Calculated properties

With DFT (r2SCAN), we obtain for Mg2Cu2SnSb (P-4m2) (remark: doubtful: it includes the strain energy of another functional's geometry) an alloy formation enthalpy from the F-43m parent compounds MgCuSn and MgCuSb of -4.499 meV atom⁻¹.